Simulation summary

We ran HSE06 ΔSCF on r2SCAN+rVV10 geometries on an I atom (bonded to Hf of the surface) of intact adsorbed SiI4 on hydroxylated (1̄11) face of monoclinic-phase HfO₂ bearing 2.3 terminal and 2.3 bridging OH groups per square nanometer (coverage 0.76 per nm²) (remark: not checked against measurements; partly dissociated, with a bond stretched by over 18%; at best metastable, as a reacted form is lower) and found that its ΔBE(I 3d5/2) vs. I bonded to Si in SiI₄(g) is -2.49 eV.
We ran ωB97M-V/SMD//B3LYP-D4 on OH⁻ attack, with N(CH₃)₄⁺, on the Si-Si bond of SiH₂-Si in water, at an edge site of a ten-atom Si cluster capped with H that models a Si(100) surface (3 further explicit waters, etchant at 1 mol/L, its parts already together, associative path) (remark: this method missed its lab check) and found that its in vacuo electronic energy contribution to the free energy of activation at 25 °C is -94.4 kJ mol⁻¹, its contribution of implicit solvation to the free energy of activation at 25 °C is 64.5 kJ mol⁻¹, its ΔZPE‡ at 25 °C is 9.7 kJ mol⁻¹, its finite-temperature enthalpy correction to the Gibbs free energy barrier (without ZPVE) at 25 °C is -1.1 kJ mol⁻¹ and its contribution of the entropy of activation to ΔG‡ at 25 °C (−TΔS‡) is 58.9 kJ mol⁻¹.
We ran HSE06 on iron substituting for gallium next to oxygen substituting for nitrogen (Fe(Ga)–O(N)) in wurtzite gallium(III) nitride in P6₃mc (charge 0, spin 2, about Cs symmetry, nucleus: Ga with 4 N at 1.90 to 1.96 Å, 3.28 Å from the atom with the most spin) (remark: the isotropic part lacks core polarization) and found that its Fermi contact term for ⁶⁹Ga is -3.62 MHz and its ⁶⁹Ga anisotropic hyperfine parameter b (A∥ = a + 2b) is 0.51 MHz.
We ran HSE06 on a Si dangling bond (backed by three Si, a centre of the Pb family) near the interface of nitrided SiO2 on Si(001) (1.0 Å into the Si from interface 1, total charge 0, reaction: Si• + H2 → Si-H + H) (remark: one path at one site in one model; this method missed its lab check) and found that its asymptotic reaction energy (separated reactants to separated products) is 1.30 eV.
When the band of the Ga-O stretch of OH bonded to Ga (the higher in wavenumber of 2 such; one mode per cell) at the reacting site before the step O-H* + TiCl4 → O-TiCl3* + HCl on amorphous InGaZnO4 with 6.9 OH per nm² (1.2 nm² cell) is calculated with PBEsol (remark: such values missed their lab check in r2SCAN+rVV10; one small patch, and a learned potential made the glass), the vibrational frequency in the harmonic approximation is 669 cm-1.
We ran HSE06 on an O vacancy with added H near the interface of amorphous La2O3 on amorphous SiO2 (0.5 Å into the amorphous La2O3 from interface 1) (remark: one site in one model; includes a wider rearrangement of the stack; this method missed its lab check) and found that its (+1/-1) charge transition level above the a-La₂O₃ VBM is 3.66 eV.
When a Ga atom (bonded to 4 O; to 5 O without the defect; 2.89 Å from the defect) at an O vacancy holding two H (charge 0; as two H on metals; the missing O was bonded to 3 Ga; nearest metals Ga at 1.7 Å, Ga at 2.1 Å, Ga at 2.9 Å, Ga at 3.2 Å and Ga at 3.5 Å) in Ga₂O₃ in the amorphous state is calculated with HSE06 on r2SCAN geometries (remark: such values missed their lab check; a learned potential made the glass; the sign means little, as η is near 1), the ⁷¹Ga quadrupole coupling constant (C_Q) is 29.1 MHz.
When an O atom (bonded to 1 Zn at 1.91 Å and 2 In at 2.10 to 2.23 Å; 2.7 Å from the defect's centre; 1.5 Å into the amorphous InGaZnO4 from the interface) at Cu on Ga's site with added H (charge 0; spin moment 1 μB; 3.6 Å into the amorphous InGaZnO4 from the interface) in a stack of amorphous InGaZnO₄ with an amorphous SiO₂ overlayer (model #2) is calculated with PBEsol ΔSCF on HSE06 geometries (remark: atoms' shifts narrowly missed their lab check; one small model of the interface; the mean of any spin-split line; a lower structure may be missing), the O 1s binding energy shift with respect to the same atom without the defect is -0.61 eV.
We ran HISS + transition-state theory with a kT/h prefactor on a non-defective Al–O bond near the amorphous Al₂O₃/1L-MoS₂ interface (2.1 Å into the amorphous Al2O3 from interface 1, total charge 0, reaction: Al-O + H2 → Al-H + H-O) (remark: one path at one site in one model; may include a change elsewhere in the stack; the end differs between HSE06 and r2SCAN; not checked against measurements) and found that its decadic logarithm of the ZPVE-corrected rate constant of the reverse reaction in s⁻¹ at 125 °C is -5.1 and its decadic logarithm of the ZPVE-corrected rate constant of the reverse reaction in s⁻¹ at 400 °C is 2.5.
We ran r2SCAN-D4//ωB97X-D3(BJ) on the product complex for the gas-phase ligand-exchange reaction SiHBr₃ + AlH₃ → SiH₂Br₂ + AlH₂Br (singlet) (remark: not checked against measurements) and found that its H_rel (298 K, separated reactants as zero) is -112.4 kJ mol⁻¹.
When a Zn atom (with a share of the trapped electrons; neighbours O at 1.98, 1.98 and 2.18 Å; nearest metal In at 2.58 Å; 1.77 Å from the defect) at an O vacancy (charge 0; the missing O was bonded to 3 In and 1 Zn; nearest metals Zn at 1.8 Å, In at 1.8 Å, In at 2.5 Å, In at 2.7 Å and Zn at 3.8 Å) in amorphous In-Zn-O with In:Zn = 2:1 is calculated with LAK ΔSCF on r2SCAN geometries (remark: not checked against measurements; a learned potential made the glass), the ΔEB(Zn 2p) with respect to the pristine-film Zn average is 0.07 eV.
We ran PBEsol ΔSCF on r2SCAN+rVV10 geometries on a surface Ti atom (bonded to H and 5 N, and to Si of the adsorbate; 0.1 Å below the adsorbate-free surface's top heavy atom) beside the adsorbed product of the step SiH4 → SiH3* + H* on bare TiN (100) substrate (coverage 0.86 per nm²) (remark: its lab check passed, but had no case like this; the program warned about the relaxation's electronic state; the product may have lower forms) and found that its XPS chemical shift of Ti 2p3/2 from the substrate component is 0.11 eV.
We ran binary-encounter-Bethe (BEB) theory on Hartree-Fock orbitals with an ωB97M-V threshold on gaseous CoI(CO)3 (name: tricarbonyliodocobalt) (remark: not checked against measurements; its ionization threshold is unsure; a ground state's spin is unsure) and found that its total electron-impact ionization cross section at 10 eV is 1.10 Å², its total electron-impact ionization cross section at 12 eV is 2.57 Å², its total electron-impact ionization cross section at 15 eV is 4.46 Å², its total electron-impact ionization cross section at 20 eV is 6.98 Å² and its total electron-impact ionization cross section at 30 eV is 11.2 Å².
When Al(CH3)3 adsorbed on Mo(110) precovered with 14.3 Al per nm² (1.12 nm² cell) is calculated with r2SCAN+rVV10//rev-vdW-DF2 (remark: the same calculation in rev-vdW-DF2 missed its lab check on clean surfaces; an adsorbed state may be short-lived), the adsorption energy E_ads (negative = bound) is -0.72 eV and the adsorption energy penalty vs. the clean surface (positive = weaker binding) is 1.45 eV.
We ran LDA on layered hexagonal (held flat) Al0.75Sc0.25N with Ca on 2.08% of the cation sites and Si on 2.08% of the cation sites (stress-free, one quasi-random Al34Sc12SiCaN48 cell) (remark: not checked against measurements) and found that its cell parameter a is 3.388 Å and its unit-cell dimension along the c axis is 4.204 Å.
We ran r²SCAN on a Ga atom (neighbours O at 1.80, 1.86, 1.87 and 1.89 Å; nearest metal Ga at 3.02 Å) in amorphous Ga-Zn-O with Ga:Zn = 2:1 (defect-free, quenched sample 6) (remark: not checked against measurements; a learned potential made the glass) and found that its initial-state gallium 1s core-electron binding energy minus its mean value in the film without defects is 0.08 eV.